At the hybrid DFT (HSE06) level, Sc2Mo2BC2 (P1) shows a calculated Eg of 0.00 eV.
According to hybrid DFT (HSE06), a (10-11) film of Ba4Au3 (about 9 Å thick, with Ca for the outermost Ba) has a calculated Eg of 0.00 eV.
At the hybrid DFT (HSE06) level, tetragonal CsRbBr2F2 (100) (I4mm) (d_slab = 6.2 Å) shows a calculated Eg of 2.46 eV.
According to hybrid DFT (HSE06), the (100) surface of Ni5Al3 (Pbam) (9.9 Å film) has a calculated Eg of 0.00 eV.